Calculated properties

Ta$_2$Pb in I4/mmm; MS2; electronic DOS in a window of about ±0.2 eV centered on the Fermi energy: 0.419 states/eV per atom; mean Fermi velocity ⟨v$_F$⟩: 5.390 10⁵ m/s
SnSe$_2$ in R-3m, at 3 GPa; TPSSh; theoretical minimum direct band gap: 0.806 eV; vs experiment: SnSe2 (CdI2 type, P-3m1) at ambient pressure: smallest direct gap = 1.97 eV (single crystal, 77 K, allowed direct transitions, optical absorption edge)
Zr$_4$Ru in I4/m; PET-MAD-S 1.6 (machine-learned potential); atomic volume: 20.9 Å³ per atom
Pb$_4$Ge$_2$S$_3$Se$_3$ in C2/m; r2SCAN meta-GGA; m$_h$* (harmonic average over directions): 0.147 m₀
WGe$_5$C$_6$ in C222, at 6 GPa; DFT (PBEsol) (remark: without LO-TO splitting); ω$_{max}$(Γ): 784 1/cm
PtPd$_2$NiGe$_2$ in P-4m2; vdW-DF-cx; electronic DOS in a window of about ±0.2 eV centered on the Fermi energy: 0.201 states/eV per atom
Cd$_3$Ga$_3$Sb$_3$SeS$_2$ in Cm; HSE06 hybrid DFT; mass density: 5.246 g/cm^3; average distance from each atom to its closest neighbor: 2.500 Å; lattice parameter a: 7.430 Å; unit cell dimension b: 12.87 Å; cell length c: 7.409 Å; lattice parameter β (conventional cell): 109.5 degrees
Al$_5$As$_3$Sb$_2$ in Imm2, +2% biaxial strain in the (001) plane; DFT (PBEsol) (remark: without LO-TO splitting); ω$_{max}$(Γ): 342 1/cm
Sn$_3$GeS$_2$Se$_6$ in P3m1, +1.6% biaxial strain in the (0001) plane, other dimensions held; r²SCAN+D3(BJ); average distance from each atom to its closest neighbor: 2.651 Å; d$_{min}$(Ge–first shell): 2.619 Å; maximum distance from Ge to its first-shell neighbors: 2.621 Å
LaRh2Si2N in I4/mmm, +3% biaxial strain in the (100) plane; r2SCAN meta-GGA; atomic volume: 16.3 Å³ per atom
GaAl2Sb3 in P3m1; DFT-LDA; atomic volume: 28.2 Å³ per atom
NaSe in P6$_3$/mmc; SOGGA11-X; atomic volume: 26.1 Å³ per atom